Calculations on Al6Ni5Pd (#12) (+0.75% biaxial strain in the (010) plane) with SCAN yield a DOS near EF (about ±0.4 eV) of 0.398 states/eV per atom.